Simulation summary

Q: What does r2SCAN give for Li3MoO4 (P-1)?
A: The density ρ is 4.18 g/cm^3, the decomposition energy ΔE_d (compound minus competing phases) is 21 meV/atom and the cohesive energy per atom is 4.97 eV atom⁻¹.

Q: What does r2SCAN give for strontium boroarsenate (SrBAsO5) (P31)?
A: The largest principal value of the r2SCAN BTE lattice thermal conductivity tensor at 300 K is 3.60 W/m·K.

Task: estimate the r2SCAN+rVV10 result for KPbPS4(2 0 1) surface (Pnma).
Answer: surface formation energy 0.29 J/m²

Task: estimate the r2SCAN+U result for Ba3Fe3SbSi2O14 (P321) (remark: without LO-TO splitting).
Answer: top zone-centre optical mode 987 cm⁻¹

Task: estimate the G0W0@r2SCAN result for Cs2S2O6 (P63mc).
Answer: calculated difference between the direct and fundamental G0W0 band gaps without excitonic effects 0.00 eV

Task: estimate the HSE06 result for Sm2Ge2O7 (C2/m).
Answer: static k value 10.9

Task: estimate the HSEsol result for CdSnTeO6 (P312).
Answer: atomic volume 12.6 A^3/atom

Task: estimate the r2SCAN result for Ti3ZnN (Cmcm).
Answer: modulus of rigidity 106 GPa and Young's modulus of elasticity 262 GPa